Q: What does r2SCAN give for a Zn atom (bonded to 4 O; 3.84 Å from the defect) at interstitial H (charge -1; as a hydroxyl; nearest metals Zn at 2.3 Å, Ga at 2.5 Å, Zn at 2.8 Å, Ga at 2.9 Å and Ga at 3.2 Å) in amorphous InGaZnO4 (remark: such values missed their lab check; a learned potential made the glass; it may ionize in a larger cell; metals trap two of the electrons, and in HSE06 such forms are almost never as stable as charge +1; includes a lasting rearrangement of the glass)?
A: The ⁶⁷Zn quadrupole coupling constant (C_Q) is -22.0 MHz and the electric field gradient asymmetry parameter is 0.38.